r²SCAN gives O(i) in ZrB2 [P6/mmm] (energetically preferred site, O with 2 neighboring B) a minimum O-B distance of 1.41 Å and a d(O–nearest ideal B site) of 1.06 Å.